HfNi₂Si (Pnma, #62); r2SCAN; ΔEf: -0.76 eV/atom
Zr27Ti26C54P (P-1), no spin; r2SCAN; ΔEf: -0.86 eV/atom
Pt₂ScSi (Cmcm, #63); r2SCAN+rVV10; ΔEf: -1.21 eV/atom
Rh₅BaAs₃ (Cmcm, #63); r2SCAN; ΔEf: -0.68 eV/atom
Li4La3Au4 (Immm); r2SCAN; ΔEf: -0.64 eV/atom
Zr₁₅HfO₃₂ (P1, #1); r2SCAN; ΔEf: -3.75 eV/atom
V₇NbSr₁₆O₃₂ (P4/mmm, #123); r2SCAN+U; ΔEf: -3.05 eV/atom
Si₂BAs (I-42d, #122); r2SCAN; ΔEf: -0.10 eV/atom